First-principles data

Compound & Symmetry & System & Functional & Remark & Work function [eV] \\
\hline
(110) Co1 Ni1 W2 surface & Pmmm & 4.3 Å slab & DFT (PBEsol) & - & 4.96 \\
(100) Fe1 Mn1 Ni2 surface & I$\bar{4}$m2 & 3.5 Å slab & DFT (PBE) & not the ground state & 3.92 \\
(001) sodium thallide surface & Fd$\bar{3}$m & 5.8 Å slab & DFT (PBEsol) & - & 2.89 \\
(100) FeB-type titanium monosilicide surface & Pnma & 6.5 Å slab & DFT (PBE) & doubtful & 2.97 \\
(10$\bar{1}$0) L11 NiCu surface & - & 3.6 Å slab & DFT (PBEsol) & - & 4.94 \\
(110) As2 Cu1 Sn1 surface & I$\bar{4}$2d & 6.2 Å slab & RPBE & - & 4.64 \\
titanium disilicide & - & (001) film, thickness ≈ 8 Å & DFT (PBEsol) & - & 3.79 \\
(11$\bar{2}$0) ordered Ta$_{0.5}$Nb$_{0.5}$C surface & P$\bar{6}$m2 & 9.1 Å slab & RPBE & - & 3.75 \\